r2SCAN+rVV10 predicts that the reaction Si-OH + HCl → Si-Cl + H2O of one molecule with one Si-OH bond in amorphous SiO2 (OH/Si = 1/6, modeled as Si36O75H6) (one typical bond, r(Si–O) = 1.62 Å, CN(attacked Si) = 4 O, CN(leaving O) = 1 H + 1 Si, θ at O = 122° relative to the bond) (remark: the glass is a bond-switching model; leaves out any barrier to the bond's final parting) has a zero-point energy correction to the transition-state energy relative to the free gas and the empty glass of 0.14 eV.
r2SCAN+rVV10 predicts that the reaction Si-N + H2O → Si-OH + H-N of one molecule with one Si-N bond in amorphous SiOCN with 11 at.% H (Si40O40N18C10H14 model) (single site picked for low TS energy, d(Si–N) = 1.73 Å, attacked Si coordination 2 O + 1 N + 1 C, leaving N coordination 3 Si, ∠Si–N–Si = 107° and 135° from that bond) (remark: the glass is a bond-switching model; rough, as the saddle's unstable mode wasn't resolved; the attacked bond doesn't fully break) has a zero-point energy correction to the transition-state energy relative to the free gas and the empty glass of 0.12 eV.
r2SCAN+rVV10 gives the reaction Si-CH3 + H2 → Si-H + CH4 of one molecule with one Si-CH3 bond in amorphous SiC:H dielectric whose H atomic fraction is 42% (represented by Si40C44H60) (at one 1.89 Å bond picked for a low transition state, with the attacked Si bonded to 3 C and 1 Si, and the leaving C to 3 H and 1 Si at angles of 107°, 107° and 119° to the bond) (remark: the glass is a bond-switching model; other bonds change too) a zero-point energy correction to the transition-state energy relative to the free gas and the empty glass of 0.09 eV.
r2SCAN+rVV10 gives the reaction Si-O + HBr → Si-Br + H-O of one molecule with one Si-O bond in Si2N2O in the amorphous state (for cleavage of one 1.63 Å bond chosen for its low transition- and final-state energies, with attack on Si bound to 3 O and 1 N, the leaving O bridging 2 Si at 120°) (remark: a learned potential made the glass; rough, as the saddle's unstable mode wasn't resolved; the attacked bond doesn't fully break) a zero-point energy correction to the transition-state energy relative to the free gas and the empty glass of 0.05 eV.
r2SCAN+rVV10 predicts that the reaction Si-N + H2O → Si-OH + H-N of one molecule with one Si-N bond in amorphous SiBCN with 8 at.% H (Si28B24N54C8H10 model) (for cleavage of one typical 1.72 Å bond between the attacked Si center with 3 N and 1 C ligands and a leaving N shared by 1 B and 2 Si at 108 and 117 degrees to that bond) (remark: the glass is a bond-switching model; other bonds change too; this glass's gap and easiest reactions may be those of defects; the attacked bond doesn't fully break) has a zero-point energy correction to the transition-state energy relative to the free gas and the empty glass of 0.02 eV and a zero-point energy correction to the reaction energy (relative to the free gas and the empty glass) of 0.16 eV.
r2SCAN+rVV10 predicts that the reaction Si-H + H2S → Si-SH + H2 of one molecule with one Si-H bond in a-SiN:H ([H] = 20 at.%, cell composition Si44N62H26) (attack at Si bearing 1 H and 3 N, leaving H attached to 1 Si, at one 1.47 Å bond selected for a low-energy TS) (remark: the glass is a bond-switching model; other bonds change too) has a zero-point energy correction to the transition-state energy relative to the free gas and the empty glass of -0.01 eV.
r2SCAN+rVV10 predicts that the reaction Si-O + HF → Si-F + H-O of one molecule with one Si-O bond in amorphous SiO2 of ordinary density, built by bond switching (at one 1.64 Å bond picked for a low transition state, with the attacked Si bonded to 4 O, and the leaving O to 2 Si at an angle of 129° to the bond) (remark: the glass is a bond-switching model; the highest of 2 saddles) has a zero-point energy correction to the transition-state energy relative to the free gas and the empty glass of -0.01 eV.
r2SCAN+rVV10 predicts that the reaction Si-N + NH3 → Si-NH2 + H-N of one molecule with one Si-N bond in amorphous Si3N4 (at one 1.74 Å bond picked as typical, with the attacked Si bonded to 4 N, and the leaving N to 3 Si at angles of 109° and 130° to the bond) (remark: a learned potential made the glass; the attacked bond doesn't fully break; a higher saddle may lie on the way) has a zero-point energy correction to the transition-state energy relative to the free gas and the empty glass of 0.06 eV.
r2SCAN+rVV10 predicts that the etch step PF3(g) → F (on 2 Mg) + PF2 (on 2 Mg and 1 O) (PF3 breaking its P-F bond) on adsorbate-free MgO(100) (A_cell = 1.41 nm²) (remark: the saddle covers only a later part of the step; the saddle may be that of another motion) has a zero-point energy difference, transition state minus isolated reactants of 0.02 eV.
r2SCAN+rVV10 predicts that the reaction Si-O + H2O → Si-OH + H-O of one molecule with one Si-O bond in amorphous HfSiO4 (at one 1.62 Å bond picked as typical, with the attacked Si bonded to 4 O, and the leaving O to 2 Si at an angle of 140° to the bond) (remark: a learned potential made the glass; the highest of 2 saddles; rough, as the saddle's unstable mode wasn't resolved) has a zero-point energy correction to the transition-state energy relative to the free gas and the empty glass of 0.11 eV.
r2SCAN+rVV10 predicts that the reaction Zr-O + H2 → Zr-H + H-O of one molecule with one Zr-O bond in ZrO2 in the amorphous state (one bond chosen as representative, 2.12 Å long, coordination 7 O at the attacked Zr and 3 Zr at the leaving O, angles to the bond at that O 107° and 108°) (remark: a learned potential made the glass; other bonds change too; the attacked bond doesn't fully break) has a zero-point energy correction to the transition-state energy relative to the free gas and the empty glass of 0.16 eV and a zero-point energy correction to the reaction energy (relative to the free gas and the empty glass) of 0.27 eV.
r2SCAN+rVV10 gives the reaction O-H* + SiH3(NSi2H6) → O-SiH3* + disilazane (first ligand exchange) on hydroxylated monoclinic HfO2(-111) with 2.3×10¹⁴ cm⁻² terminal and 2.3×10¹⁴ cm⁻² bridging OH groups (in-plane supercell area 1.31 nm²) (remark: other bonds change too) a zero-point vibrational contribution to the energy of the activated complex, relative to the separated reactants of -0.02 eV and a zero-point correction to ΔE_rxn, from the separated reactants to the separated products of 0.01 eV.